Within r2SCAN, TaWC2 (space group P4/mmm) is found to have a lowest optical phonon at the zone centre (negative if imaginary) of 111.4 cm⁻¹.

NbGaPb₂O₆ (space group Amm2) was studied in r2SCAN, where its lowest optical phonon at the zone centre (negative if imaginary) equals 46.45 cm⁻¹.

Within PBE, TaSbO₅ (space group Cmcm) is found to have a lowest optical phonon at the zone centre (negative if imaginary) of 48.82 cm⁻¹.

Mo₅PbGe₆ (space group P3m1) was studied in MACE-MPA-0 (machine-learned potential), where its lowest optical phonon at the zone centre (negative if imaginary) equals 14.65 cm⁻¹.

Within GFN1-xTB (tight binding), a two-dimensional crystal of C (ΔL/L0 = +2% along the in-plane direction orthogonal to a shortest lattice vector, other dimensions clamped) is found to have a lowest optical phonon at the zone centre (negative if imaginary) of 778.1 cm⁻¹.

Within PBEsol, CdZnTe2 (space group P-4m2) (-1% uniaxial strain along [100]) is found to have a lowest optical phonon at the zone centre (negative if imaginary) of 41.80 cm⁻¹.

ScInN₂ (space group I4̄2d) was studied in PET-MAD-S 1.6 (machine-learned potential), where its lowest optical phonon at the zone centre (negative if imaginary) equals 139.2 cm⁻¹.

ZnMg₇O₈ (space group P2/m) (-3% (010) biaxial strain) was studied in PBE, where its lowest optical phonon at the zone centre (negative if imaginary) equals 136.4 cm⁻¹, its mean electronic relative permittivity equals 3.317 and its long-wavelength refractive index (mean over directions) equals 1.821.

Within SevenNet-l3i5+D3(BJ) (machine-learned potential), In₄TeSe₂S (space group P3m1) is found to have a lowest optical phonon at the zone centre (negative if imaginary) of 15.79 cm⁻¹.

Within EAM (force field), TiAgCu2 (space group Fm-3m) is found to have a lowest optical phonon at the zone centre (negative if imaginary) of 159.9 cm⁻¹.

Ni₃Co₃Mo₂ (space group Pmmm) was studied in PET-OMat-S (machine-learned potential), where its lowest optical phonon at the zone centre (negative if imaginary) equals 136.0 cm⁻¹.

Within MACE-MPA-0 (machine-learned potential), a two-dimensional crystal of GaSe (ΔL/L0 = +3% along the in-plane direction orthogonal to a shortest lattice vector, other dimensions clamped) is found to have a lowest optical phonon at the zone centre (negative if imaginary) of 54.89 cm⁻¹.

calcite-type AlBO₃ (-3% (0001) biaxial strain) was studied in PBEsol, where its lowest optical phonon at the zone centre (negative if imaginary) equals 301.0 cm⁻¹, its mean electronic relative permittivity equals 3.216, its long-wavelength refractive index (mean over directions) equals 1.793 and its birefringence (extraordinary less ordinary index) equals -0.056.

WSnNa₆O₈ (space group P2) was studied in PBEsol, where its lowest optical phonon at the zone centre (negative if imaginary) equals 68.11 cm⁻¹.

Ag₃Ni (space group Cmmm) was studied in EAM (force field), where its lowest optical phonon at the zone centre (negative if imaginary) equals 58.10 cm⁻¹.

Within MACE-MPA-0 (machine-learned potential), SnZr₃Ba₄O₁₂ (space group Im3̄m) is found to have a lowest optical phonon at the zone centre (negative if imaginary) of 62.36 cm⁻¹.